Computed values

formula	space group	system	method	result
SnSc2O5	No. 12	no spin	DFT (r2SCAN)	computed Eg (direct) 4.60 eV
OsTbO4	No. 14	-	DFT (r2SCAN)	crystal density 9.36 g/cm3; E_hull (compound itself excluded from the hull) -43 meV per atom